We ran rev-vdW-DF2 on Ru(CH3C(CH)C(CH2)CH3) adsorbed on Ru/Si-terminated CsCl-type RuSi(110) and found that its minimum bond length from adsorbed-species ruthenium to surface silicon is 2.36 Å, its shortest adsorbate-surface Ru-Ru bond length is 2.57 Å, its minimum bond length from adsorbed-species carbon to surface ruthenium is 2.08 Å, its longest Ru-C bond length in the adsorbate is 2.22 Å and its maximum C–C bond distance in the adsorbate is 1.51 Å.